When PdAuCu3 (C2/c, No. 15) is calculated with PBEsol, the volume per atom is 13.2 Å³ per atom.

We ran PBEsol on Mg2PtSn (P63/mmc, No. 194) and found that its volume per atom is 19.3 Å³ per atom.

When PtAu (Pmmn) is calculated with PET-OMAD-S (machine-learned potential), the volume per atom is 16.0 Å³ per atom.

We ran HISS on TaTi2Fe (Ama2, No. 40) and found that its volume per atom is 15.2 Å³ per atom.

We ran SevenNet-0 (machine-learned potential) on CrIr (P4/mmm, No. 123) and found that its volume per atom is 13.2 Å³ per atom.

We ran PET-OMat-S (machine-learned potential) on PdPtNi4B2 (Amm2, No. 38) and found that its volume per atom is 10.6 Å³ per atom.

When Mn5B2Ga (I4/mcm) is calculated with PBEsol, the volume per atom is 9.9 Å³ per atom.

We ran r2SCAN on Ni6Zn2C (Fm-3m, No. 225) and found that its volume per atom is 10.5 Å³ per atom.